First-principles data

Calculations on monoclinic Na2O5Sn2 (space group C2/m) with MACE-MPA-0 (machine-learned potential) yield a K_0 of 55 GPa.